Simulation summary

According to r²SCAN+rVV10, ScGe2SbSe2S3 [Cm] (remark: doubtful: the cell and its end members may not have kept one structure) has a ΔH_mix relative to ScGe2SbSe5 (Cm) and ScGe2SbS5 (Cm) of 5.708 meV atom⁻¹.